First-principles data

Ti2AlC (P6_3/mmc), platinum diffusion by exchange with a vacancy, substitutional on the Al site, paired with V_Al | r2SCAN meta-GGA | magnetic moment of Pt (at the transition state): 0 μB | relaxation volume (at the transition state): 0.1 Å³ | shortest Pt-Al distance (at the transition state): 2.52 Å | shortest Pt-Ti distance (at the transition state): 2.74 Å